DFT results

VP$_{4}$O$_{12}$ in C2/c by r2SCAN+U → Neel temperature 2.3 K, mean field temperature 6.5 K, Curie Weiss temperature -5.3 K, magnon bandwidth 3.7 meV, fastest magnon speed 2.4 km/s, slowest magnon speed 0.47 km/s
C$_{9}$H$_{13}$ClCuN$_{2}$O$_{3}$ in P2$_{1}$ by r2SCAN+rVV10 shifted to the HSE06 gap → refractive index at 589 nm (at 30° from a) 1.55, refractive index at 589 nm (along b) 1.78, refractive index at 589 nm (at 27° from c) 1.78
K3PaTa2O9 in P-3m1 by r2SCAN with spin–orbit coupling → valence spin splitting 0.00 meV, valence spin splitting coefficient α 0.00 eV Å, conduction spin splitting 0.00 meV, conduction spin splitting coefficient α 0.00 eV Å
Ca$_{2}$AgZn$_{7}$ in P$\bar{4}$m2 by DFT (r2SCAN) → shear modulus 16.5 GPa, Young's modulus 45.3 GPa, Poisson ratio 0.38, density 5.67 g/cm³, hydrostatic bulk modulus 59.5 GPa, universal anisotropy index 2.1
Li$_{2}$PbSnCl$_{8}$ in P$\bar{1}$, 119Sn Mössbauer spectroscopy by r2SCAN+rVV10 → isomer shift against CaSnO3 or SnO2 (Sn) 0.71 mm/s, quadrupole splitting (Sn) -0.89 mm/s, field gradient Vzz (Sn) 10.5 ×10²¹ V/m², field gradient's asymmetry (Sn) 0.43
K2U3O8(TeO3)2 in P-1 by r2SCAN shifted to the HSE06 gap → refractive index at 589 nm (at 10° from c) 1.87, refractive index at 589 nm (at 47° from a) 1.96, refractive index at 589 nm (at 35° from b) 2.00
AuAsSe in P21/c by r2SCAN+rVV10 → volume 23.9 Å³/atom
Cu$_{2}$HfGe in Cmcm by DFT (r2SCAN) → electrons per atom (filled shells, Ge 4p) 3.5, band centre from the Fermi level (filled shells, Ge 4p) -4.04 eV